DFT results

SrMnSeO6 in P312, No. 149, at the lattice parameters of SrMnSO6
functional: ωB97X
magnetic moment per atom: 0.33 μB/atom